reaction Ir(C2H4)2(Cp)* → Ir(C2H4)(Cp)* + C2H4* on Ir(211) precovered with 4.4 CO per nm², 1.82 nm² cell; rev-vdW-DF2 (remark: this method missed its lab check on clean surfaces' barriers; the barrier may be far too high, as the path may not begin at the reactant's lowest pose; any barrier to entering the layer is left out); ETS − E(gas-phase reactant) -2.73 eV
reaction Ru(C2H5)Cp(CO)2* → RuCp(CO)2* + C2H5* on Ru(10-15) precovered with 8.9 CO per nm², 1.69 nm² cell; rev-vdW-DF2 (remark: this method missed its lab check on clean surfaces' barriers; the barrier may be far too high, as the path may not begin at the reactant's lowest pose; any barrier to entering the layer is left out); ETS − E(gas-phase reactant) -1.35 eV